DFT results

Formula, System, Theory, Remark, Zinc-67 quadrupolar coupling C_Q [MHz]
a-InZnO (In:Zn = 1:2), "Zn atom (bonded to 4 O; 2.75 Å from the defect) at an O vacancy holding two H (charge +2; as one H on metal and a hydroxyl; the missing O was bonded to 1 In and 3 Zn; nearest metals Zn at 1.7 Å, In at 1.9 Å, Zn at 2.2 Å, Zn at 2.7 Å and In at 3.3 Å)", LAK on r2SCAN geometries, such values missed their lab check; a learned potential made the glass, 25.5
a-InZnO (In:Zn = 1:3), "Zn atom (bonded to 4 O; 3.85 Å from the defect) at an O vacancy (charge 0; the missing O was bonded to 2 In and 1 Zn; nearest metals In at 2.0 Å, In at 2.1 Å, Zn at 2.6 Å, Zn at 2.8 Å and Zn at 3.4 Å)", HSE06 on r2SCAN geometries, such values missed their lab check; a learned potential made the glass; it may ionize in a larger cell, -17.3
a-GaZnO (Ga:Zn = 1:1), "Zn atom (bonded to 4 O at 1.94 to 2.02 Å) (the lower in coupling of 2 such), non-defective cell, melt-quench realization 5", LAK on r2SCAN geometries, such values missed their lab check; a learned potential made the glass, 16.5
a-GaZnO (Ga:Zn = 1:2), "Zn atom (bonded to 4 O; 3.92 Å from the defect) at an O vacancy holding one H (charge -1; as H on metal; the missing O was bonded to 1 Ga and 3 Zn; nearest metals Zn at 1.8 Å, Zn at 1.9 Å, Ga at 2.3 Å, Zn at 2.4 Å and Zn at 3.3 Å)", LAK on r2SCAN geometries, "such values missed their lab check; a learned potential made the glass; metals trap two of the electrons, and in HSE06 such forms are almost never as stable as charge +1; includes a lasting rearrangement of the glass", -29.4
"amorphous multicomponent oxide with In, Ga and Zn cations in a mole ratio of 1:3:6", "Zn atom (bonded to 4 O; 3.89 Å from the defect) at interstitial H (charge -1; as H on metal; nearest metals Zn at 1.7 Å, Zn at 1.8 Å, Zn at 1.9 Å, Zn at 2.4 Å and Ga at 3.1 Å)", HSE06 on r2SCAN geometries, such values missed their lab check; a learned potential made the glass; usually not the lowest form at this charge; includes a lasting rearrangement of the glass, -16.7
a-InZnO (In:Zn = 1:5), "Zn atom (bonded to 4 O at 1.90 to 2.11 Å), non-defective cell, melt-quench realization 5", r2SCAN with semicore states, such values missed their lab check; a learned potential made the glass, 20.7